DFT results

Ca2Pd4Sn3Ge (space group P-4m2)
functional: r²SCAN
unscreened Drude plasma frequency ħω_p: 5.23 eV
lowest principal unscreened plasma frequency: 3.56 eV
lowest bulk plasmon energy: 12.28 eV
plasmonic quality factor −ε1/ε2 at 633 nm: 1.3
solar absorptance αs (opaque): 29 %
daylight transmittance of a 10 nm film: 47 %

C₅H₁₅NO₇P₂ (space group P1̄, triclinic)
functional: r²SCAN+rVV10
volume: 8.4 A^3/atom